Simulation summary

According to vdW-DF-cx, Mg3Ca in Fm-3m has a cell volume per atom of 25.7 Å³ per atom. According to r²SCAN, CrHfAs2 in P-3m1 has a cell volume per atom of 18.5 Å³ per atom. According to HSE06, Ti2TaW3 in Cmmm has a cell volume per atom of 16.1 Å³ per atom. According to r²SCAN, RbScCdF6 in P312 has a cell volume per atom of 18.7 Å³ per atom.